Computed values

formula  symmetry  functional  remark  hole conductivity effective mass (directional harmonic mean) [m₀]
C5H5FIN  P21/m  rVV10  doubtful  2.142